Computed values

## tetragonal ZrPt7 in #139
r2SCAN results
ω_p: 4.07 eV
Fermi velocity v_F (rms): 3.20 ×10⁵ m/s
interconnect figure of merit ρλ: 12.1 ×10⁻¹⁶ Ω m²
smallest intraband plasma frequency: 2.82 eV
max. plasma freq.: 4.57 eV
ρ × λ (best axis): 10.1 ×10⁻¹⁶ Ω m²

## monoclinic Y5ScSe6 in #12
r2SCAN results
λ_dip (reflectance): 400 nm
reflectance R(λ_dip): 5 %